cubic Al₃Zr, P = 3 GPa | GGA-PBEsol (remark: without LO-TO splitting) | top optical phonon 344 cm-1
CuAl2-type NiTa₂, under biaxial strain of -3% in the (001) plane | r²SCAN (remark: without LO-TO splitting) | top optical phonon 323 cm-1